compound, symmetry, system, method, result, measured
La3InO6, Cmc21, -, HSE06, calculated least direct gap 4.41 eV, -
CaGe4O9, #150, -, HSE06, calculated band gap 5.12 eV, -
CuGa5Te8, P-42m, -, strained cells' stresses (r²SCAN+rVV10), "longitudinal modulus, as AMSET was given it 70 GPa", -
HfGe, #63, -, r²SCAN, bulk modulus 136 GPa, -
orthorhombic InS, -, -, r²SCAN+rVV10, formation energy -0.71 eV/atom, "formation enthalpy -33.6 kcal/mol (298 K, combustion calorimetry)"
2H-GaAs, -, -, HSE06, calculated least direct gap 1.35 eV; calculated band gap with spin-orbit coupling 1.23 eV, "GaAs (cubic, F-43m): band gap 1.42 eV (direct); GaAs (phase not stated): band gap 1.4 eV (n+ layer, rounded value)"
CaNi2Al, #194, -, "r²SCAN, at 300 K with vibrations", volume at 300 K with vibrations by r2SCAN 18.22 Å³ per atom, -
IrTe6I3, #167, -, "AMSET without the carriers' screening of phonons (r²SCAN's bands fitted to HSE06's, with spin-orbit coupling)", Seebeck coefficient with 10¹⁹ holes per cm³ at 600 K by AMSET 439 μV/K; rate at which polar phonons scatter holes in the pure crystal at 600 K 168.1 per ps; share of polar phonons in the pure crystal's scattering of holes at 600 K 82 %; conductivity with 10¹⁹ holes per cm³ at 600 K by AMSET 20 S/cm, -
Al2GeS, #122, -, "Meep, on r²SCAN with the gap of HSE06", wire-grid extinction ratio at 193 nm 20.2 dB; wire-grid transmittance at 193 nm 31 %, -
YZnPO, R-3m, -, r²SCAN, lattice thermal conductivity along a at 300 K by the Boltzmann equation in r2SCAN 9.80 W/(m K); lattice thermal conductivity along b at 300 K by the Boltzmann equation in r2SCAN 9.80 W/(m K); lattice thermal conductivity along c at 300 K by the Boltzmann equation in r2SCAN 6.06 W/(m K); free path beyond which half of the heat is carried at 300 K by the Boltzmann equation in r2SCAN 68.5 nm; mean lattice thermal conductivity with one isotope of each element at 300 K by the Boltzmann equation in r2SCAN 8.72 W/(m K); share of the heat-carrying phonons' scattering that is by four-phonon collisions at 300 K by the Boltzmann equation in r2SCAN 7.0 %, -
MgAg3, #139, -, r²SCAN, formation energy -0.13 eV/atom, -
Ni3Sn-type La3Al, -, -, r²SCAN, bulk modulus 39 GPa, -
Ga4SnSb2Se, I-42m, "temperature: 600, carriers: electrons, doping: 19", "AMSET, without screening, in r²SCAN with spin-orbit coupling", Seebeck coefficient with 10¹⁹ electrons per cm³ at 600 K by AMSET -186 μV/K, -
Mg2NbN3, #15, -, r²SCAN, bulk modulus 155 GPa, -
Sr2Cd6In, #63, -, r²SCAN, net magnetic moment 0.00 μB/atom, -
CsBiMnCl6, #149, -, r²SCAN+U+rVV10, volume 34.2 Å³/atom, -